vacuum-separated ZrO₂ (1̄11) slab containing 5 cation layers and constructed from the monoclinic structure (space group P21/c), with 6 H2O taken up on each face per 44 Å² cell by r2SCAN+rVV10 (remark: not checked against measurements) => relative energy ΔE taking the bulk m-phase (P21/c) and isolated H₂O at 0 K as zero -254.9 meV per cation
vacuum-separated Hf₀.₅Zr₀.₅O₂ (001) slab containing 6 cation layers and constructed from the monoclinic structure (space group P21/c), Hf and Zr in alternate planes, with 1 H2O taken up on each face per 27 Å² cell by one-shot HSE06 on r2SCAN+rVV10 orbitals and geometries (remark: not checked against measurements) => relative energy ΔE taking the bulk m-phase (P21/c) and isolated H₂O at 0 K as zero 119.4 meV per cation, ΔE_bulk of the parent phase relative to the m-phase (P21/c) 0.1 meV per cation
unsupported 8-cation-layer HfO₂ (112) slab cleaved from the tetragonal P42/nmc phase, indexed on a 3.6 × 3.6 × 5.2 Å cell, with 2 H2O taken up on each face per 36 Å² cell by r2SCAN on r2SCAN+rVV10 geometries (remark: not checked against measurements; it may have no barrier to the lower form; only metastable) => relative energy ΔE taking the bulk m-phase (P21/c) and isolated H₂O at 0 K as zero 216.2 meV per cation